MgO (magnesium monoxide), Hᵢ-Sc(Mg) pair, charge +1, spin 1/2, about C3v symmetry, nucleus: Mg with 6 O at 2.08 to 2.11 Å, 3.38 Å from the atom with the most spin, mean of 3 alike
functional: PBEsol on HSE06 geometries
remark: this charge is never the stable one
e²qQ/h for ²⁵Mg: -0.86 MHz
net spin within the atom's Voronoi cell: 0.003 electrons